Simulation summary

When the reaction SiH3* → SiH2* + H* (further dissociation; following SiH3(NiPr2) → SiH3* + NiPr2*; the grafted Si is bonded to one Ge of the surface) on bare Ge(100), with buckled dimers (p(2×2)) (1.28 nm² cell) is calculated with rev-vdW-DF2//r2SCAN+rVV10 (remark: not checked against measurements; a lower path may exist; a spin crossing wasn't calculated; a structure isn't fully relaxed; its electronic state is in doubt), the activation energy is 1.42 eV.